First-principles data

[r²SCAN+rVV10] I3Tl in Pmma, No. 51: volume = 40.6 A^3/atom